Simulation summary

We ran DFT (r2SCAN) on CeAuSn [P6_3mc, No. 186] and found that its largest atomic moment is 1.04 μB, its magnetisation is 0.00 T and its lead of parallel spins over the best other order is -7 meV per magnetic atom. When Fe2Ga7N9 [P31m, No. 157] is calculated with r2SCAN+rVV10, the largest atomic moment is 3.41 μB, the magnetisation is 0.00 T and the lead of parallel spins over the best other order is -458 meV per magnetic atom.